Calculated properties

* clean amorphous InGaZnO4 surface, O atom (bonded to N) of intact adsorbed N2O, adsorption density 0.86 nm⁻²: r2SCAN on r2SCAN+rVV10 geometries (remark: one small patch, and a learned potential made the glass; less sure, as electrons probably drifted into a level that the hole pulls down) Bader charge on O in the core-hole state, including the charge of the hole -0.21 e, increase in the adsorbate's Bader electron population with the core hole (an overestimate of the charge transfer) 0.34
* bare Rh(111), O atom (bonded to C, and to 2 Rh of the surface) of intact adsorbed acetone, coverage 1.01 per nm²: r2SCAN on r2SCAN+rVV10 geometries Bader charge on O in the ground state -0.99 e, Bader charge on O in the core-hole state, including the charge of the hole -0.70 e, increase in the adsorbate's Bader electron population with the core hole (an overestimate of the charge transfer) 0.76
* alpha-quartz SiO2 [P3221], B on Si's site, charge -1, atom: O with 1 B at 1.47 Å and 1 Si at 1.58 Å, 1.5 Å from the defect: DFT-r2SCAN ground-state Bader charge of O -1.60 e, change in O Bader charge relative to the perfect crystal 0.02 e
* monoclinic HfO2 [P21/c], F on O's site next to F on O's site, charge 0, on the O site with 3 Hf at 2.04 to 2.14 Å: DFT-r2SCAN O Bader charge (one atom, 3.0 Å from the defect center) -1.28 e, net Bader charge of one oxygen atom located 3.2 Å from the center of the defect, for the lower-valued of 2 kinds of site there -1.36 e, Bader charge of one O atom 3.2 Å from the defect center (higher value of the 2 types at that distance) -1.29 e, Hf Bader charge (one atom, 3.7 Å from the defect center) 2.18 e, O Bader charge (one atom, 3.8 Å from the defect center) -1.29 e, O Bader charge (one atom, 3.9 Å from the defect center) -1.28 e
* Ir(111)-(2×2) with 0.25 ML of O in fcc sites, surface O atom (bonded to Ir, and to W of the adsorbate; 0.8 Å above the adsorbate-free surface's top heavy atom) beside intact adsorbed WCl5, adsorption density 0.98 nm⁻²: r2SCAN on r2SCAN+rVV10 geometries (remark: a bond of the surface opens) Bader charge on O in the ground state -0.89 e, Bader charge on O in the core-hole state, including the charge of the hole -0.64 e
* clean (0001)-oriented α-Al2O3 surface, surface O atom (bonded to 3 Al, and to O of the adsorbate; 0.2 Å below the adsorbate-free surface's top heavy atom) beside adsorbed atomic O, adsorption density 0.73 nm⁻²: r2SCAN on r2SCAN+rVV10 geometries (remark: less sure, as electrons probably drifted into a level that the hole pulls down) Bader charge on O in the core-hole state, including the charge of the hole -0.63 e
* m-zirconium oxide, Cl_O–F_i complex, O site (3 × Zr, 2.05–2.16 Å), q = +2: DFT-r2SCAN O Bader charge (one atom, 3.6 Å from the defect center) -1.35 e, O Bader charge (one atom, 3.8 Å from the defect center) -1.29 e, O Bader charge (one atom, 4.0 Å from the defect center) -1.33 e
* bare Cu(111) slab, O atom (in O2; bonded to O, and to Cu of the surface) of reacted O3 (split into O2 (on Cu) and O (on Cu)), adsorption density 1.14 nm⁻²: r2SCAN on r2SCAN+rVV10 geometries (remark: other products may be lower) Bader charge on O in the ground state -0.48 e, Bader charge on O in the core-hole state, including the charge of the hole -0.36 e, increase in the adsorbate's Bader electron population with the core hole (an overestimate of the charge transfer) 0.77
* clean (100) surface of TiN, O atom (bonded to H and S, and to Ti of the surface) of intact adsorbed MeSO3H, adsorption density 0.86 nm⁻²: r2SCAN on r2SCAN+rVV10 geometries (remark: at best metastable, as a reacted form is lower) Bader charge on O in the ground state -1.29 e, Bader charge on O in the core-hole state, including the charge of the hole -0.87 e, increase in the adsorbate's Bader electron population with the core hole (an overestimate of the charge transfer) 0.91
* HfZrO4 [Pc], Ge on Hf's site, polar orthorhombic phase, Hf and Zr in alternate (001) planes, charge 0: DFT-r2SCAN mean Bader charge on 3 O atoms at 1.9 Å from the defect centre -1.32 e, mean Bader charge on 2 O atoms at 2.0 Å from the defect centre -1.31 e, O Bader charge (one atom, 2.2 Å from the defect center) -1.32 e, O Bader charge (one atom, 2.8 Å from the defect center) -1.27 e, O Bader charge (one atom, 3.2 Å from the defect center) -1.31 e, Zr Bader charge (one atom, 3.3 Å from the defect center) 2.68 e
* 0.25 ML O(hcp)/Ru(0001)-(2×2), O atom (bonded to C and Hf; one of 2 alike) of intact adsorbed Hf(OMe)4, adsorption density 0.99 nm⁻²: r2SCAN on r2SCAN+rVV10 geometries Bader charge on O in the ground state -1.19 e, Bader charge on O in the core-hole state, including the charge of the hole -0.69 e, increase in the adsorbate's Bader electron population with the core hole (an overestimate of the charge transfer) 0.47, difference between the highest and lowest initial-state O 1s shifts of like atoms 0.13 eV
* clean CoSi2(111) surface with Si–Co–Si trilayer termination, O atom (bonded to C and Si, and to Si of the surface) of intact adsorbed SiMe3(OMe), adsorption density 0.91 nm⁻²: r2SCAN on r2SCAN+rVV10 geometries Bader charge on O in the ground state -1.44 e, Bader charge on O in the core-hole state, including the charge of the hole -0.88 e, increase in the adsorbate's Bader electron population with the core hole (an overestimate of the charge transfer) 0.33